First-principles data

When gaseous W(CO)5(PMe3)⁻ (doublet, anion of: pentacarbonyl(trimethylphosphine)tungsten) is calculated with ωB97X-D3(BJ) (remark: more diffuse functions might bind the anion more), the largest C–W–P bond angle is 179 deg.